DFT results

PBEsol on r2SCAN+rVV10 geometries predicts that a free-standing (101) film of 6 cation layers cut from anatase (I41/amd) TiO2 (2×1 cell, bare, doped with 2 N for O and 1 O vacancy per 39 Å² cell, dopants in the second cation layer) (remark: not checked against measurements) has a solution energy with NH3 consumed and H2O released of 2.402 eV per N and a doping-induced change in the vacuum level difference (dopant-side surface minus opposite surface) of -0.07 eV.

one-shot HSE06 on r2SCAN+rVV10 orbitals and geometries gives a polar o-phase (Pca21) ZrO2 (100) film with 6 layers of metal ions and vacuum on both sides (polar axis c, 1×2 cell, bare, doped with 1 N for O and 1 F for O per 51 Å² cell, dopants in the outermost cation layer) (remark: not checked against measurements) a nitrogen dissolution energy (HF + NH3 in, H2O out) of 0.947 eV per N.